amorphous In-Zn oxide (In:Zn = 2:1), In atom (bonded to 5 O; to 6 O without the defect; 2.39 Å from the defect) at an O vacancy (charge 0; the missing O was bonded to 3 In and 1 Zn; nearest metals In at 1.2 Å, In at 2.2 Å, In at 2.4 Å, Zn at 2.6 Å and In at 3.6 Å); HSE06 on r2SCAN geometries (remark: such values missed their lab check, which had only other elements; a learned potential made the glass; it may ionize in a larger cell); quadrupole coupling constant C_Q of ¹¹⁵In 271 MHz
formation of SiICH3* and I* from adsorbed SiI2CH3 on (010)-oriented ScSi with Sc/Si surface termination (Miller indices for c < a < b); harmonic transition-state theory on RPBE//rev-vdW-DF2 (remark: further bonds break past the saddle); log10 of the forward rate constant in s⁻¹ at 200 °C 6.8; log10 of the forward rate constant in s⁻¹ at 300 °C 8.0; log10 of the forward rate constant in s⁻¹ at 400 °C 8.9